Computed values

* gaseous InMe2(iPr-amd)⁺, doublet, cation of: (N,N'-diisopropylacetamidinato)dimethylindium: ωB97X-D3(BJ) distance from central In to ligand C 2.112 angstrom, distance from central In to ligand N 2.354 angstrom, angle C-In-C 149 degrees, angle C-In-N 104 degrees, angle N-In-N 55 degrees